DFT results

Within DFT (r2SCAN), amorphous In-Ga-Sn-Zn oxide (In:Ga:Sn:Zn = 2:1:1:2) (remark: a learned potential made the glass) is found to have a mean In-O bond distance of 2.197 Å, a mean Sn-O bond distance of 2.083 Å and a mean Zn-O bond distance of 2.045 Å.